First-principles data

According to r2SCAN+rVV10, Ge2TeI2 (#160) has a static dielectric constant of 45.1. At the r2SCAN+rVV10 level, ThNa2P2 (#164) shows a static dielectric constant of 19.8. At the r2SCAN level, ZrTl2TeO6 (#225) shows a static dielectric constant of 39.9. As measured, Bi2Ti4O11 (C2/c) has a static permittivity of 51 (ceramic, microwave). At the r2SCAN level, Bi2Ti4O11 (C2/c) shows a static dielectric constant of 55.8.